ordered NiS<sub>0.5</sub>Se<sub>0.5</sub> [No. 187] (pressurized to 4.5 GPa) was studied in DFT (PBE), where its lowest optical phonon at the zone centre (negative if imaginary) equals 107.4 cm⁻¹.

A two-dimensional crystal of TiPbPBr was studied in hybrid DFT (HSE06), where its theoretical band gap equals 0.00 eV.